Simulation summary

In3AuNi2 in Cccm (at a pressure of 7.5 GPa) was studied in LDA, where its near-Fermi-level density of states (DOS, window half-width ≈ 0.4 eV) equals 0.420 states/eV per atom.

Pd8GeSi3 in Pm was studied in PBEsol, where its near-Fermi-level density of states (DOS, window half-width ≈ 0.4 eV) equals 0.203 states/eV per atom.

Within r²SCAN, Ti2CoO4 in Fd-3m (constrained to the CoCr2O4 lattice) is found to have a near-Fermi-level density of states (DOS, window half-width ≈ 0.4 eV) of 0.432 states/eV per atom, a spin polarisation near the Fermi level of -74.70 % and a maximum local spin moment of 2.396 Bohr magnetons.

Pt2SSe3 in P21/m was studied in LDA, where its near-Fermi-level density of states (DOS, window half-width ≈ 0.4 eV) equals 0.294 states/eV per atom and its energy relative to the ordered P2/m structure equals -1.969 meV/atom.